Simulation summary

* YSiGeNbS8 (I-4m2), -2% biaxial strain in the (001) plane: MACE-MPA-0 (machine-learned potential) energy relative to the unstrained cell 4.790 meV/atom, mean in-plane stress, positive in tension -1.786 GPa
* CaH$_{12}$O$_{6}$Br$_{2}$ (No. 150), [0001] axis strained uniaxially by -1%: MACE-MPA-0 (machine-learned potential) energy relative to the unstrained cell 0.085 meV/atom, uniaxial stress, positive in tension -0.244 GPa
* antifluorite K2Se (Fm-3m), +3% biaxial strain in the (001) plane, other dimensions held: SevenNet-0 (machine-learned potential) energy relative to the unstrained cell 8.290 meV/atom, mean in-plane stress, positive in tension 1.079 GPa
* tantala (No. 59), [010] axis strained uniaxially by +1.5%: PET-OMAD-S (machine-learned potential) (remark: doubtful) energy relative to the unstrained cell 2.337 meV/atom, uniaxial stress, positive in tension 3.672 GPa
* ordered Cs$_{0.75}$Rb$_{0.25}$Cl (No. 65), +2% biaxial strain in (001), no Poisson relaxation: PBE energy relative to the unstrained cell 2.865 meV/atom, mean in-plane stress, positive in tension 0.719 GPa
* antimony triselenide, ultrathin sheet, biaxial in-plane strain ε = -1%: SevenNet-0 (machine-learned potential) energy relative to the unstrained cell 0.652 meV/atom, mean in-plane stress, positive in tension -0.222 N/m
* silver indium tungstate (No. 13), (001) in-plane biaxial strain of -0.8%: PBEsol energy relative to the unstrained cell 1.149 meV/atom, mean in-plane stress, positive in tension -1.394 GPa
* ordered Si$_{0.5}$Ge$_{0.5}$ (No. 156), +2% strain along [0001], no Poisson relaxation: Tersoff (force field) energy relative to the unstrained cell 4.530 meV/atom, uniaxial stress, positive in tension 3.369 GPa
* GST-225 (No. 8), +3% strain along [001], no Poisson relaxation: PET-MAD-S 1.6 (machine-learned potential) energy relative to the unstrained cell 4.832 meV/atom, uniaxial stress, positive in tension 1.526 GPa
* Ga5As4Sb (R3m), -1% biaxial strain in the (10-10) plane: PBE energy relative to the unstrained cell 2.045 meV/atom, mean in-plane stress, positive in tension -1.233 GPa
* MnFeCo (No. 107), under +1.12% shear between [100] and [001]: MACE-MPA-0 (machine-learned potential) energy relative to the unstrained cell 0.556 meV/atom, shear stress 1.417 GPa
* ordered Cd$_{0.25}$Hg$_{0.25}$Zn$_{0.5}$S (No. 8), (100) in-plane biaxial strain of -1%: PET-MAD-S 1.6 (machine-learned potential) energy relative to the unstrained cell 1.432 meV/atom, mean in-plane stress, positive in tension -1.029 GPa
* MoSeTe, ultrathin sheet, biaxial in-plane strain ε = -2.4%: r²SCAN energy relative to the unstrained cell 15.88 meV/atom, mean in-plane stress, positive in tension -3.259 N/m
* GaAl$_{2}$N$_{3}$ (No. 36), under +4.5% shear between [010] and [100]: CHGNet 0.3.0 (machine-learned potential) energy relative to the unstrained cell 4.702 meV/atom, shear stress 3.043 GPa
* aluminum antimonide, ultrathin sheet, in-plane uniaxial ε = -1.5%, ⊥ shortest lattice translation: PBEsol (remark: doubtful) energy relative to the unstrained cell -1.472 meV/atom
* ordered CdSe$_{0.5}$Te$_{0.5}$ (No. 31), under +4.5% shear between [001] and [100]: r²SCAN energy relative to the unstrained cell 2.437 meV/atom, shear stress 0.540 GPa